Relaxed structures from a DFT study of SiH3SiH2 adsorbed on Si-terminated CoSi2(111) precovered with 3.4 acac per nm²

They can include metastable forms and reference structures, such as a clean host or a free molecule. Learned potentials proposed many of the starting structures, and made any amorphous part.

A slab (C25Co48H40O10Si98), relaxed in rev-vdW-DF2 with the first 72 atoms held:
221
Lattice="13.1029 0 0 -6.5515 11.3475 0 0 0 30" pbc="T T F"
Si 4.368 0 6
Si 10.919 0 6
Si 1.092 1.891 6
Si 7.643 1.891 6
Si -2.184 3.783 6
Si 4.368 3.783 6
Si 1.092 5.674 6
Si 7.643 5.674 6
Si -2.184 7.565 6
Si 4.368 7.565 6
Si -5.46 9.456 6
Si 1.092 9.456 6
Co 2.184 0 6.772
Co 8.735 0 6.772
Co -1.092 1.891 6.772
Co 5.46 1.891 6.772
Co 2.184 3.783 6.772
Co 8.735 3.783 6.772
Co -1.092 5.674 6.772
Co 5.459 5.674 6.772
Co -4.368 7.565 6.772
Co 2.184 7.565 6.772
Co -1.092 9.456 6.772
Co 5.459 9.456 6.772
Si 0 0 7.544
Si 6.551 0 7.544
Si 3.276 1.891 7.544
Si 9.827 1.891 7.544
Si 0 3.783 7.544
Si 6.551 3.783 7.544
Si -3.276 5.674 7.544
Si 3.276 5.674 7.544
Si 0 7.565 7.544
Si 6.551 7.565 7.544
Si -3.276 9.456 7.544
Si 3.276 9.456 7.544
Si 2.184 0 9.088
Si 8.735 0 9.088
Si -1.092 1.891 9.088
Si 5.46 1.891 9.088
Si 2.184 3.783 9.088
Si 8.735 3.783 9.088
Si -1.092 5.674 9.088
Si 5.459 5.674 9.088
Si -4.368 7.565 9.088
Si 2.184 7.565 9.088
Si -1.092 9.456 9.088
Si 5.459 9.456 9.088
Co 0 0 9.861
Co 6.551 0 9.861
Co 3.276 1.891 9.861
Co 9.827 1.891 9.861
Co 0 3.783 9.861
Co 6.551 3.783 9.861
Co -3.276 5.674 9.861
Co 3.276 5.674 9.861
Co 0 7.565 9.861
Co 6.551 7.565 9.861
Co -3.276 9.456 9.861
Co 3.276 9.456 9.861
Si 4.368 0 10.633
Si 10.919 0 10.633
Si 1.092 1.891 10.633
Si 7.643 1.891 10.633
Si -2.184 3.783 10.633
Si 4.368 3.783 10.633
Si 1.092 5.674 10.633
Si 7.643 5.674 10.633
Si -2.184 7.565 10.633
Si 4.368 7.565 10.633
Si -5.46 9.456 10.633
Si 1.092 9.456 10.633
Si 3.286 1.859 12.137
Si 9.837 1.873 12.138
Si 6.563 3.745 12.13
Si 0.004 3.766 12.137
Si -3.256 5.645 12.133
Si 3.269 5.663 12.126
Si 0.012 7.545 12.149
Si 6.554 7.559 12.124
Si 3.279 9.441 12.138
Si -3.266 9.451 12.138
Si 0.002 11.334 12.139
Si 6.563 11.324 12.139
Co 1.105 1.856 13.015
Co 7.653 1.857 13.027
Co 4.383 3.745 12.992
Co -2.163 3.753 13.032
Co 1.104 5.649 13.044
Co 7.663 5.638 12.982
Co -2.164 7.537 13.003
Co 4.367 7.547 13.014
Co -5.445 9.429 13.03
Co 1.095 9.439 13.035
Co -2.166 11.322 13.035
Co 4.386 11.321 13.024
Si 2.188 3.759 13.503
Si 8.741 3.769 13.528
Si 5.464 5.663 13.457
Si -4.358 7.548 13.493
Si 5.466 9.449 13.55
Si 2.194 11.341 13.537
Si -1.082 1.881 13.551
Si 5.457 1.885 13.574
Si -1.091 5.665 13.568
Si 2.181 7.564 13.563
Si -1.096 9.453 13.555
Si -4.353 11.341 13.557
Si 3.969 4.483 15.198
Si 7.202 6.381 15.173
Si -2.607 8.23 15.223
Si 3.938 8.299 15.238
Si 3.997 0.701 15.308
Si 10.521 0.701 15.253
Si 0.694 2.572 15.26
Si 7.228 2.594 15.26
Si 10.505 4.466 15.258
Si 0.677 6.375 15.264
Si -5.858 10.172 15.272
Si 0.678 10.181 15.267
Co 5.007 6.416 15.51
Co 8.331 0.731 15.635
Co 1.772 4.505 15.586
Co 8.301 4.524 15.613
Co 8.297 8.277 15.581
Co 1.803 0.721 15.664
Co 5.058 2.634 15.726
Co 11.598 2.597 15.678
Co -1.52 6.365 15.72
Co 1.759 8.292 15.711
Co -1.522 10.13 15.7
Co 5.057 10.168 15.677
Si 6.135 4.561 16.496
Si 2.893 6.315 16.531
Si 9.317 6.421 16.547
Si -0.419 8.241 16.47
Si 6.146 8.229 16.532
Si -0.355 0.677 16.582
Si 6.152 0.706 16.643
Si 2.867 2.722 16.571
Si 9.327 2.658 16.572
Si -0.345 4.443 16.566
Si -3.711 10.061 16.579
Si 2.862 10.236 16.57
H 2.627 0.743 17.73
H 3.616 8.271 17.722
H 10.765 1.236 17.789
H -2.438 4.781 17.799
O 6.229 5.278 18.064
O 6.32 8.041 18.233
O 3.013 6.023 18.331
O 9.094 6.566 18.34
O -0.142 0.539 18.373
O 9.043 2.761 18.368
O 2.882 2.995 18.354
O -0.1 4.341 18.365
O -3.756 9.84 18.383
O 2.907 10.461 18.367
C 2.811 0.75 18.816
C 10.923 1.516 18.828
C -2.219 5.176 18.788
C 3.379 8.253 18.783
Si 6.361 0.292 18.97
C -0.944 4.864 19.231
C -3.164 6.095 19.229
C 3.119 6.968 19.234
H 0.703 8.491 19.221
H -1.68 8.727 19.187
C 12.158 1.084 19.273
C 2.882 2.048 19.274
C 9.898 2.329 19.28
C 3.083 9.518 19.264
C -3.682 10.806 19.289
C 6.251 5.248 19.355
C 6.362 7.753 19.497
H 7.675 0.71 19.555
H 5.375 3.337 19.606
Si -0.421 9.381 19.634
H 7.125 3.35 19.682
H 5.372 0.995 19.862
C 6.229 3.908 19.999
H 7.238 9.62 19.988
C 6.316 6.463 20.05
H 5.514 9.526 20.309
C 6.456 8.958 20.38
C -0.387 5.162 20.585
C -3.28 6.646 20.614
H 0.592 0.741 20.707
C -0.403 1.195 20.662
C 2.926 2.523 20.691
C 9.606 2.725 20.689
H 9.262 3.768 20.73
H 0.578 4.656 20.703
H 2.773 5.473 20.708
H -0.215 6.248 20.691
C 2.879 6.562 20.652
H 8.858 7.155 20.72
C 2.921 9.942 20.688
C -3.511 10.399 20.719
H 3.61 3.377 20.79
H -2.473 7.373 20.804
H -3.551 9.311 20.823
H 3.436 10.905 20.828
H 1.862 10.119 20.936
H -0.321 2.253 20.962
H 1.925 2.869 20.997
H 1.958 7.032 21.035
H 8.79 2.092 21.083
H 6.184 3.954 21.096
H 6.352 6.406 21.14
H -2.54 10.757 21.102
H -0.438 9.308 21.152
H 10.482 2.597 21.337
H 3.712 6.88 21.296
H 12.043 0.698 21.395
H 3.24 1.727 21.376
H -1.072 4.858 21.39
H -3.197 5.857 21.375
H 6.652 8.708 21.432
H 3.327 9.199 21.385
H -4.29 10.848 21.355

A slab (C25Co48H40O10Si98), relaxed in rev-vdW-DF2 with the first 72 atoms held:
221
Lattice="13.1029 0 0 -6.5515 11.3475 0 0 0 30" pbc="T T F"
Si 4.368 0 6
Si 10.919 0 6
Si 1.092 1.891 6
Si 7.643 1.891 6
Si -2.184 3.783 6
Si 4.368 3.783 6
Si 1.092 5.674 6
Si 7.643 5.674 6
Si -2.184 7.565 6
Si 4.368 7.565 6
Si -5.46 9.456 6
Si 1.092 9.456 6
Co 2.184 0 6.772
Co 8.735 0 6.772
Co -1.092 1.891 6.772
Co 5.46 1.891 6.772
Co 2.184 3.783 6.772
Co 8.735 3.783 6.772
Co -1.092 5.674 6.772
Co 5.459 5.674 6.772
Co -4.368 7.565 6.772
Co 2.184 7.565 6.772
Co -1.092 9.456 6.772
Co 5.459 9.456 6.772
Si 0 0 7.544
Si 6.551 0 7.544
Si 3.276 1.891 7.544
Si 9.827 1.891 7.544
Si 0 3.783 7.544
Si 6.551 3.783 7.544
Si -3.276 5.674 7.544
Si 3.276 5.674 7.544
Si 0 7.565 7.544
Si 6.551 7.565 7.544
Si -3.276 9.456 7.544
Si 3.276 9.456 7.544
Si 2.184 0 9.088
Si 8.735 0 9.088
Si -1.092 1.891 9.088
Si 5.46 1.891 9.088
Si 2.184 3.783 9.088
Si 8.735 3.783 9.088
Si -1.092 5.674 9.088
Si 5.459 5.674 9.088
Si -4.368 7.565 9.088
Si 2.184 7.565 9.088
Si -1.092 9.456 9.088
Si 5.459 9.456 9.088
Co 0 0 9.861
Co 6.551 0 9.861
Co 3.276 1.891 9.861
Co 9.827 1.891 9.861
Co 0 3.783 9.861
Co 6.551 3.783 9.861
Co -3.276 5.674 9.861
Co 3.276 5.674 9.861
Co 0 7.565 9.861
Co 6.551 7.565 9.861
Co -3.276 9.456 9.861
Co 3.276 9.456 9.861
Si 4.368 0 10.633
Si 10.919 0 10.633
Si 1.092 1.891 10.633
Si 7.643 1.891 10.633
Si -2.184 3.783 10.633
Si 4.368 3.783 10.633
Si 1.092 5.674 10.633
Si 7.643 5.674 10.633
Si -2.184 7.565 10.633
Si 4.368 7.565 10.633
Si -5.46 9.456 10.633
Si 1.092 9.456 10.633
Si 13.075 0.003 12.127
Si 3.276 1.889 12.128
Si 9.8 1.89 12.139
Si -0.028 3.793 12.131
Si 6.53 3.766 12.145
Si 3.255 5.67 12.137
Si 9.808 5.668 12.136
Si -0.022 7.57 12.14
Si 6.528 7.554 12.13
Si -3.277 9.451 12.127
Si 3.25 9.456 12.147
Si -0.018 11.342 12.143
Co 10.885 0.004 13.017
Co 1.058 1.9 12.99
Co 7.615 1.883 13.038
Co 4.344 3.772 13.039
Co 10.878 3.783 13.017
Co 1.057 5.681 13.026
Co 7.608 5.664 13.02
Co -2.211 7.565 13.031
Co 4.334 7.561 13.001
Co 1.068 9.455 13.042
Co 7.606 9.452 12.982
Co -2.196 11.342 13.033
Si 12.001 1.902 13.523
Si 2.168 3.792 13.503
Si -1.106 5.669 13.548
Si 5.449 5.674 13.539
Si 8.718 7.559 13.501
Si 5.454 9.458 13.524
Si -4.383 11.346 13.46
Si 8.727 0.006 13.566
Si 5.462 1.883 13.589
Si 8.721 3.773 13.557
Si 2.174 7.568 13.564
Si -1.093 9.454 13.57
Si 11.761 0.017 15.225
Si 1.93 1.879 15.175
Si 5.17 7.569 15.206
Si -4.658 9.446 15.199
Si 8.416 1.88 15.317
Si -1.395 3.764 15.256
Si 5.199 3.805 15.261
Si 1.887 5.666 15.261
Si 8.439 5.662 15.26
Si -1.357 7.543 15.252
Si 1.885 9.478 15.277
Si -1.35 11.32 15.3
Co -3.534 11.321 15.515
Co -0.222 1.895 15.616
Co 3.033 3.782 15.587
Co -3.531 7.563 15.584
Co 9.595 0.017 15.688
Co 9.539 3.766 15.671
Co -0.276 5.639 15.664
Co 6.279 5.715 15.67
Co 3.003 7.569 15.702
Co -0.268 9.42 15.705
Co 6.291 9.47 15.653
Co 6.245 1.894 15.764
Si 4.106 9.461 16.435
Si 0.893 0.026 16.542
Si 4.045 1.885 16.485
Si 7.447 7.616 16.544
Si -2.541 9.476 16.534
Si 10.759 1.851 16.593
Si 0.923 3.719 16.56
Si 7.284 3.846 16.62
Si 4.044 5.647 16.563
Si -2.525 5.701 16.554
Si 0.856 7.49 16.62
Si 0.829 11.329 16.66
H -1.029 4.308 17.737
H -1.259 7.886 17.74
H 9.189 3.17 17.771
H 5.359 7.352 17.769
O 3.277 1.583 18.013
O 0.877 0.037 18.27
O 1.146 3.598 18.32
O -2.821 5.736 18.326
O 7.68 7.785 18.328
O -2.848 9.603 18.305
O 10.975 1.746 18.381
O 7.063 3.972 18.418
O 3.808 5.564 18.375
O 0.948 7.22 18.412
C -0.92 4.507 18.803
C 5.546 7.039 18.794
C -1.145 8.12 18.795
C 9.114 3.018 18.861
Si 1.124 11.046 18.978
C 0.319 4.08 19.24
C 6.824 7.361 19.229
C -2.104 9.019 19.23
H 4.266 10.477 19.17
C 3.367 1.488 19.295
C 10.203 2.298 19.309
C 7.919 3.516 19.331
C -1.997 5.261 19.25
C 4.598 6.131 19.254
C 0.063 7.649 19.293
H 3.039 8.395 19.309
C 1.219 0.19 19.516
H 4.807 3.032 19.527
H 5.459 1.403 19.655
Si 3.019 9.836 19.673
H -0.052 10.449 19.683
H 7.862 0.951 19.771
C 4.594 2.032 19.935
C 2.341 0.862 20.013
H 6.676 9.837 20.188
H 12.382 0.012 20.383
C -6.284 10.89 20.475
C 0.904 4.143 20.61
H 1.727 4.873 20.62
C -2.403 5.579 20.646
C 7.384 7.216 20.609
C -2.358 9.473 20.63
C 10.613 2.041 20.72
C 7.424 3.48 20.743
C 4.357 5.758 20.681
C 0.499 7.647 20.723
H 8.335 7.759 20.666
H 11.696 2.216 20.823
H 6.509 4.072 20.848
H 3.995 4.727 20.765
H 9.69 5.176 20.814
H 7.594 6.157 20.825
H -2.474 6.669 20.784
H 1.482 7.173 20.812
H -3.441 9.474 20.825
H -2.015 10.512 20.762
H 1.338 3.163 20.864
H 10.417 0.991 20.997
H 4.52 2.066 21.031
H 7.198 2.438 21.033
H 2.458 0.84 21.097
H 3.581 6.429 21.09
H 0.577 8.681 21.101
H 3.093 9.895 21.187
H 5.252 5.893 21.299
H 10.071 2.685 21.422
H 0.167 4.425 21.372
H -1.724 5.152 21.393
H -0.22 7.117 21.366
H 6.695 7.595 21.377
H -1.849 8.84 21.366
H 8.178 3.847 21.454
H -5.941 10.954 21.516

A slab (C25Co48H40O10Si98), relaxed in rev-vdW-DF2 with the first 72 atoms held:
221
Lattice="13.1029 0 0 -6.5515 11.3475 0 0 0 30" pbc="T T F"
Si 4.368 0 6
Si 10.919 0 6
Si 1.092 1.891 6
Si 7.643 1.891 6
Si -2.184 3.783 6
Si 4.368 3.783 6
Si 1.092 5.674 6
Si 7.643 5.674 6
Si -2.184 7.565 6
Si 4.368 7.565 6
Si -5.46 9.456 6
Si 1.092 9.456 6
Co 2.184 0 6.772
Co 8.735 0 6.772
Co -1.092 1.891 6.772
Co 5.46 1.891 6.772
Co 2.184 3.783 6.772
Co 8.735 3.783 6.772
Co -1.092 5.674 6.772
Co 5.459 5.674 6.772
Co -4.368 7.565 6.772
Co 2.184 7.565 6.772
Co -1.092 9.456 6.772
Co 5.459 9.456 6.772
Si 0 0 7.544
Si 6.551 0 7.544
Si 3.276 1.891 7.544
Si 9.827 1.891 7.544
Si 0 3.783 7.544
Si 6.551 3.783 7.544
Si -3.276 5.674 7.544
Si 3.276 5.674 7.544
Si 0 7.565 7.544
Si 6.551 7.565 7.544
Si -3.276 9.456 7.544
Si 3.276 9.456 7.544
Si 2.184 0 9.088
Si 8.735 0 9.088
Si -1.092 1.891 9.088
Si 5.46 1.891 9.088
Si 2.184 3.783 9.088
Si 8.735 3.783 9.088
Si -1.092 5.674 9.088
Si 5.459 5.674 9.088
Si -4.368 7.565 9.088
Si 2.184 7.565 9.088
Si -1.092 9.456 9.088
Si 5.459 9.456 9.088
Co 0 0 9.861
Co 6.551 0 9.861
Co 3.276 1.891 9.861
Co 9.827 1.891 9.861
Co 0 3.783 9.861
Co 6.551 3.783 9.861
Co -3.276 5.674 9.861
Co 3.276 5.674 9.861
Co 0 7.565 9.861
Co 6.551 7.565 9.861
Co -3.276 9.456 9.861
Co 3.276 9.456 9.861
Si 4.368 0 10.633
Si 10.919 0 10.633
Si 1.092 1.891 10.633
Si 7.643 1.891 10.633
Si -2.184 3.783 10.633
Si 4.368 3.783 10.633
Si 1.092 5.674 10.633
Si 7.643 5.674 10.633
Si -2.184 7.565 10.633
Si 4.368 7.565 10.633
Si -5.46 9.456 10.633
Si 1.092 9.456 10.633
Si 13.074 0.003 12.127
Si 3.276 1.889 12.128
Si 9.799 1.891 12.139
Si -0.029 3.793 12.131
Si 6.53 3.766 12.145
Si 3.254 5.67 12.136
Si 9.808 5.667 12.136
Si -0.022 7.57 12.141
Si 6.528 7.554 12.13
Si -3.277 9.449 12.127
Si 3.248 9.458 12.147
Si -0.017 11.343 12.143
Co 10.884 0.006 13.015
Co 1.057 1.9 12.989
Co 7.615 1.884 13.039
Co 4.344 3.771 13.038
Co 10.878 3.784 13.019
Co 1.058 5.68 13.027
Co 7.606 5.664 13.02
Co -2.211 7.563 13.032
Co 4.333 7.562 12.999
Co 1.067 9.457 13.042
Co 7.605 9.45 12.981
Co -2.196 11.341 13.031
Si 12.001 1.903 13.525
Si 2.168 3.792 13.503
Si 5.447 5.675 13.536
Si 8.718 7.558 13.502
Si 5.452 9.459 13.521
Si -4.384 11.344 13.456
Si 8.727 0.008 13.569
Si 5.461 1.882 13.587
Si 8.721 3.774 13.559
Si -1.105 5.668 13.551
Si 2.172 7.569 13.562
Si -1.094 9.453 13.57
Si 11.756 0.018 15.225
Si 1.931 1.875 15.172
Si 5.169 7.572 15.202
Si -4.659 9.442 15.197
Si 8.417 1.883 15.32
Si -1.396 3.764 15.261
Si 5.201 3.806 15.257
Si 1.889 5.665 15.26
Si 8.437 5.663 15.262
Si -1.358 7.54 15.254
Si 1.883 9.48 15.279
Si -1.35 11.323 15.299
Co -3.534 11.318 15.507
Co -0.222 1.894 15.618
Co 3.037 3.779 15.588
Co -3.531 7.56 15.587
Co 6.289 9.472 15.646
Co 9.591 0.02 15.696
Co 9.539 3.771 15.674
Co -0.274 5.637 15.667
Co 6.276 5.717 15.667
Co 3.002 7.571 15.695
Co -0.271 9.42 15.704
Co 6.245 1.898 15.761
Si 4.105 9.461 16.436
Si 0.894 0.021 16.533
Si 4.046 1.881 16.488
Si 7.447 7.618 16.55
Si -2.543 9.477 16.53
Si 10.761 1.855 16.599
Si 0.932 3.711 16.555
Si 7.283 3.85 16.618
Si 4.044 5.649 16.553
Si -2.529 5.704 16.571
Si 0.857 7.493 16.619
Si 0.823 11.332 16.659
H -0.941 4.413 17.721
H 5.339 7.358 17.747
H -1.256 7.898 17.734
H 9.186 3.178 17.772
O 3.303 1.546 18.019
O 0.894 0.027 18.258
O 1.168 3.566 18.316
O 7.663 7.763 18.327
O -2.863 9.594 18.297
O 10.972 1.755 18.391
O 7.064 3.99 18.415
O 3.753 5.614 18.359
O -2.791 5.736 18.352
O 0.946 7.235 18.41
C -0.867 4.529 18.804
C 5.505 7.065 18.782
C -1.152 8.123 18.792
C 9.11 3.031 18.863
Si 1.059 11.084 18.987
C 0.345 4.035 19.245
C 4.506 6.211 19.249
C 6.79 7.332 19.216
C -2.123 9.01 19.224
H 4.205 10.541 19.187
C 3.338 1.527 19.308
C 10.19 2.301 19.314
C 7.92 3.546 19.33
C -1.953 5.256 19.265
C 0.055 7.655 19.29
H 2.991 8.452 19.299
C 1.215 0.187 19.507
H 4.634 3.188 19.555
H 5.422 1.619 19.697
Si 2.963 9.888 19.685
H -0.124 10.475 19.67
H 7.765 1.002 19.767
C 2.315 0.887 20.015
C 4.505 2.174 19.965
H 6.663 9.829 20.157
H 12.369 0.001 20.356
H 8.13 6.294 20.485
C 6.807 10.879 20.454
C 0.864 3.954 20.645
H 1.961 3.973 20.631
C 7.371 7.085 20.567
C -2.405 9.443 20.624
C 10.566 2.015 20.729
C 7.426 3.55 20.743
C -2.336 5.541 20.674
C 4.172 5.918 20.677
C 0.494 7.657 20.72
H -2.16 10.51 20.749
H 11.657 2.093 20.845
H 3.09 5.755 20.752
H -2.479 6.623 20.821
H 1.441 7.116 20.82
H -3.483 9.343 20.824
H 6.593 4.253 20.853
H 9.8 5.06 20.887
H 7.894 7.99 20.913
H 10.273 0.99 21.011
H 7.073 2.542 21.021
H 4.66 4.993 21.028
H 2.399 0.903 21.103
H 4.41 2.208 21.059
H 0.568 3.002 21.117
H 0.654 8.692 21.069
H 3.043 9.923 21.199
H 0.487 4.774 21.269
H 4.46 6.745 21.337
H 6.62 6.8 21.311
H 10.078 2.707 21.425
H -1.598 5.159 21.39
H -0.263 7.206 21.378
H -1.839 8.86 21.359
H 8.217 3.818 21.456
H -5.964 10.936 21.499

A slab (C25Co48H40O10Si98), relaxed in rev-vdW-DF2 with the first 72 atoms held:
221
Lattice="13.1029 0 0 -6.5515 11.3475 0 0 0 30" pbc="T T F"
Si 4.368 0 6
Si 10.919 0 6
Si 1.092 1.891 6
Si 7.643 1.891 6
Si -2.184 3.783 6
Si 4.368 3.783 6
Si 1.092 5.674 6
Si 7.643 5.674 6
Si -2.184 7.565 6
Si 4.368 7.565 6
Si -5.46 9.456 6
Si 1.092 9.456 6
Co 2.184 0 6.772
Co 8.735 0 6.772
Co -1.092 1.891 6.772
Co 5.46 1.891 6.772
Co 2.184 3.783 6.772
Co 8.735 3.783 6.772
Co -1.092 5.674 6.772
Co 5.459 5.674 6.772
Co -4.368 7.565 6.772
Co 2.184 7.565 6.772
Co -1.092 9.456 6.772
Co 5.459 9.456 6.772
Si 0 0 7.544
Si 6.551 0 7.544
Si 3.276 1.891 7.544
Si 9.827 1.891 7.544
Si 0 3.783 7.544
Si 6.551 3.783 7.544
Si -3.276 5.674 7.544
Si 3.276 5.674 7.544
Si 0 7.565 7.544
Si 6.551 7.565 7.544
Si -3.276 9.456 7.544
Si 3.276 9.456 7.544
Si 2.184 0 9.088
Si 8.735 0 9.088
Si -1.092 1.891 9.088
Si 5.46 1.891 9.088
Si 2.184 3.783 9.088
Si 8.735 3.783 9.088
Si -1.092 5.674 9.088
Si 5.459 5.674 9.088
Si -4.368 7.565 9.088
Si 2.184 7.565 9.088
Si -1.092 9.456 9.088
Si 5.459 9.456 9.088
Co 0 0 9.861
Co 6.551 0 9.861
Co 3.276 1.891 9.861
Co 9.827 1.891 9.861
Co 0 3.783 9.861
Co 6.551 3.783 9.861
Co -3.276 5.674 9.861
Co 3.276 5.674 9.861
Co 0 7.565 9.861
Co 6.551 7.565 9.861
Co -3.276 9.456 9.861
Co 3.276 9.456 9.861
Si 4.368 0 10.633
Si 10.919 0 10.633
Si 1.092 1.891 10.633
Si 7.643 1.891 10.633
Si -2.184 3.783 10.633
Si 4.368 3.783 10.633
Si 1.092 5.674 10.633
Si 7.643 5.674 10.633
Si -2.184 7.565 10.633
Si 4.368 7.565 10.633
Si -5.46 9.456 10.633
Si 1.092 9.456 10.633
Si 3.287 1.86 12.133
Si 9.838 1.876 12.138
Si 6.566 3.748 12.132
Si 0.001 3.767 12.137
Si -3.259 5.643 12.136
Si 3.269 5.661 12.126
Si 0.013 7.546 12.15
Si 6.552 7.557 12.126
Si -3.266 9.448 12.137
Si 3.281 9.44 12.138
Si 0.008 11.337 12.139
Si 6.562 11.324 12.138
Co 1.105 1.857 13.012
Co 7.661 1.863 13.03
Co 4.384 3.741 12.992
Co -2.167 3.754 13.04
Co 1.102 5.65 13.044
Co 7.66 5.641 12.992
Co -2.165 7.536 13.003
Co 4.366 7.543 13.014
Co 1.099 9.441 13.033
Co 7.657 9.428 13.027
Co -2.162 11.319 13.024
Co 4.388 11.321 13.022
Si -1.082 1.883 13.548
Si 2.189 3.761 13.498
Si 8.738 3.774 13.549
Si 5.463 5.658 13.464
Si -4.358 7.548 13.496
Si 5.464 9.448 13.55
Si -4.349 11.342 13.543
Si 2.197 11.343 13.537
Si 5.465 1.882 13.562
Si -1.093 5.665 13.571
Si 2.181 7.564 13.562
Si -1.092 9.452 13.552
Si 3.969 4.471 15.201
Si 7.202 6.377 15.186
Si -2.602 8.231 15.222
Si 3.943 8.283 15.238
Si 4.001 0.694 15.292
Si 10.528 0.696 15.253
Si 0.693 2.577 15.253
Si 7.223 2.601 15.277
Si 10.499 4.465 15.269
Si 0.678 6.38 15.263
Si -5.845 10.181 15.254
Si 0.685 10.187 15.266
Co 5.006 6.391 15.519
Co 1.809 0.728 15.647
Co 8.339 0.739 15.636
Co 1.769 4.509 15.579
Co 8.296 4.525 15.65
Co 8.301 8.279 15.584
Co 5.054 2.624 15.693
Co 11.6 2.597 15.676
Co -1.519 6.364 15.724
Co 1.763 8.296 15.711
Co -1.514 10.131 15.696
Co 5.067 10.16 15.688
Si 2.889 6.308 16.535
Si -0.415 8.243 16.472
Si 6.146 8.24 16.486
Si -0.342 0.676 16.566
Si 6.153 0.711 16.638
Si 2.869 2.719 16.551
Si 9.332 2.656 16.596
Si -0.341 4.443 16.563
Si 6.115 4.571 16.564
Si 9.323 6.425 16.558
Si -3.702 10.068 16.567
Si 2.865 10.239 16.57
H 2.658 0.75 17.714
H 3.585 8.273 17.704
H 10.804 1.231 17.783
H -2.421 4.797 17.807
O 6.273 7.553 18.064
O -0.103 0.52 18.349
O 2.897 3.003 18.328
O 6.072 4.764 18.273
O 3.009 6.028 18.332
O 9.089 2.758 18.401
O -0.088 4.333 18.359
O 9.12 6.582 18.353
O -3.737 9.852 18.373
O 2.918 10.47 18.364
C 2.845 0.761 18.798
C 10.972 1.5 18.823
C -2.194 5.19 18.795
C 3.382 8.258 18.772
Si 6.381 0.311 18.966
C -0.921 4.863 19.231
C -3.134 6.112 19.238
C 3.13 6.976 19.232
H 0.722 8.509 19.236
H -1.66 8.745 19.199
C 12.203 1.052 19.26
C 2.913 2.063 19.25
C 9.963 2.321 19.293
C 3.109 9.526 19.259
C -3.657 10.82 19.276
C 6.358 7.56 19.354
C 6.311 5.049 19.52
H 7.696 0.727 19.551
Si -0.402 9.404 19.641
H 7.354 9.405 19.616
H 5.606 9.509 19.758
H 5.39 1.014 19.853
H 7.253 3.207 19.948
C 6.475 8.885 20.025
C 6.387 6.343 20.051
H 5.563 3.249 20.401
C 6.483 3.851 20.395
C -0.351 5.151 20.582
C -3.244 6.666 20.623
H 0.627 0.643 20.685
C -0.359 1.117 20.652
C 2.976 2.546 20.663
C 9.727 2.723 20.711
H 3.535 3.488 20.713
H 0.577 4.582 20.716
H 2.698 5.506 20.711
H -0.101 6.224 20.661
C 2.912 6.579 20.656
H 8.92 7.222 20.716
C 2.987 9.947 20.689
C -3.507 10.413 20.709
H 9.387 3.765 20.763
H -2.403 7.348 20.833
H -3.516 9.325 20.809
H 3.378 10.969 20.791
H -0.255 2.164 20.981
H 1.958 2.745 21.037
H 1.933 9.975 21.012
H 8.932 2.091 21.146
H 6.519 6.404 21.132
H 2.066 7.138 21.087
H 6.555 8.801 21.118
H -2.557 10.8 21.116
H -0.42 9.342 21.159
H 3.44 1.804 21.325
H 10.632 2.599 21.319
H 3.805 6.799 21.261
H -4.315 10.835 21.328
H 12.076 0.614 21.371
H 6.756 4.112 21.426
H -1.058 4.915 21.389
H -3.219 5.869 21.382
H 3.536 9.268 21.355
